Task: estimate the r2SCAN result for Cu2Al2S3Te in C2.
Answer: E_f -0.8 eV atom⁻¹

Task: estimate the vdW-DF-cx result for Hf2TaNbGe2 in Immm (remark: doubtful: it includes the strain energy of another functional's geometry).
Answer: E_f -0.6 eV atom⁻¹

Q: What does r2SCAN+D3(BJ) give for LiTiSi2O6 pyroxene?
A: The E_f is -3.0 eV atom⁻¹.

Task: estimate the r2SCAN result for HgZn2SSe2 in I-4m2.
Answer: E_f -0.7 eV atom⁻¹

Task: estimate the PBEsol result for Sc2Zn3In3 intermetallic in Pmmm, no. 47.
Answer: E_f -0.3 eV atom⁻¹

Q: What does PBEsol give for PtNiAgAl3 intermetallic in P3m1, no. 156?
A: The E_f is -0.4 eV atom⁻¹.

Task: estimate the r2SCAN result for Ag2Ta2Se5S in Cm.
Answer: E_f -0.6 eV atom⁻¹

Task: estimate the HSE06 result for CsRb3Br4F4 in Amm2, no. 38.
Answer: E_f -1.9 eV atom⁻¹

Task: estimate the PBEsol result for LaCuO3 in R-3c.
Answer: E_f -2.1 eV atom⁻¹

Task: estimate the r2SCAN+SOC result for BaAgAsTe3 in P21/m (remark: doubtful: it includes the strain energy of another functional's geometry).
Answer: E_f -0.7 eV atom⁻¹

Q: What does r2SCAN+SOC give for TiTa2NbC4 (titanium tantalum niobium carbide) in I-4m2, no. 119 (remark: doubtful: it includes the strain energy of another functional's geometry)?
A: The E_f is -0.8 eV atom⁻¹.

Task: estimate the rVV10 result for ordered SnS1.75Te0.25 in Pm, no. 6.
Answer: E_f -0.4 eV atom⁻¹